Calculated properties

We ran DFT (PBEsol) on cubic AlLaO₃ [Pm3̄m] and found that its crystallographic density D_x is 6.599 g/cm3, its mean NN distance is 2.044 Å, its a is 3.776 Å and its Al-site bond length averaged over the 6 nearest neighbours is 1.888 Å. Measurements on it find a = 3.791 Å (cubic perovskite). Measurements on AlLaO3 (pseudocubic perovskite, R-3c) find a density of 6.51 g/cm³ (single crystal, 298 K).

We ran MACE-MPA-0 (machine-learned potential) on Mg2Hg3Zn3S8 [P3m1] (-2% biaxial strain in the (0001) plane) and found that its strain-induced change in total energy is 5.887 meV atom⁻¹ and its direction-averaged in-plane stress σ_ip (positive for tension) is -2.059 GPa.

We ran PET-OMat-S (machine-learned potential) on double perovskite IrLaBa₂O₆ [R3̄] ((0001) plane strained biaxially by -2.4%) and found that its strain-induced change in total energy is 7.604 meV atom⁻¹ and its direction-averaged in-plane stress σ_ip (positive for tension) is -2.859 GPa.

When 3C-SiC [F4̄3m] is calculated with DFT (r2SCAN), the calculated direct band gap is 5.061 eV. As measured, it has a smallest direct gap of 5.8 eV (3C, X5v-X1c critical point transition, assigned with band calculation, reflectivity).

When NbLaBa₂O₆ [C2/m] ((010) plane strained biaxially by +1.5%) is calculated with DFT (r2SCAN), the a is 10.69 Å, the b-axis lattice constant is 6.011 Å, the cell parameter along the c axis is 6.260 Å, the crystallographic density D_x is 6.086 g/cm3, the mean NN distance is 2.197 Å and the minimum first-shell distance around La is 2.387 Å.

When NbS₂Cl₂ [C2/m] (-2.4% strain along [100], no Poisson relaxation) is calculated with r2SCAN+D3(BJ), the mean NN distance is 2.314 Å, the minimum first-shell distance around S is 1.998 Å and the maximum distance from S to its first-shell neighbors is 1.998 Å.

We ran PET-OMat-S (machine-learned potential) on SnFe₃Si [R3m] ((0001) plane strained biaxially by +1%) and found that its V/N is 15 Å³/atom.

When Fe₂LiNaF₆ [Amm2] (nonmagnetic calculation) is calculated with DFT (PBEsol), the calculated direct band gap is 0.608 eV.